Computed values

According to r2SCAN+rVV10, the (210) LiNdBi surface (Pnma, no. 62) has an E_vac − EF of 3.5 eV.

According to r2SCAN, the (112) surface of SrPdAl6 (P4/mmm) has an E_vac − EF of 4.1 eV.

At the LDA level, the (100) L10 TiGa surface shows an E_vac − EF of 4.7 eV.

According to r2SCAN, the (241) surface of TaPd12In3 (Cmmm) has an E_vac − EF of 4.7 eV.

At the r2SCAN+rVV10 level, the (110) Ba₅In₂O₂ surface (C2/m, no. 12) shows an E_vac − EF of 2.0 eV.

According to r2SCAN, the (130) surface of Nb3Ni3Ga2 (Cmcm) (no spin) has an E_vac − EF of 4.6 eV.

According to r2SCAN, the (20-1) surface of CeCoGa (C2/m) (no spin) has an E_vac − EF of 2.5 eV.

According to r2SCAN, the (101̄2) Y₅Pb₃ surface (P6₃/mcm, no. 193) has an E_vac − EF of 3.6 eV.

At the r2SCAN level, the (011̄1) Ni₂Ga₃ surface (P3̄m1, no. 164) (no spin) shows an E_vac − EF of 4.5 eV.

According to r2SCAN, the (01-18) surface of Nb3C2 (R-3m) has an E_vac − EF of 3.6 eV.

At the r2SCAN level, the (101̄0) MAX-phase Zr₂InN surface shows an E_vac − EF of 3.7 eV.

According to r2SCAN, the (213̄0) Nb₂Cu₃Ga surface (P6₃/mmc, no. 194) has an E_vac − EF of 4.3 eV.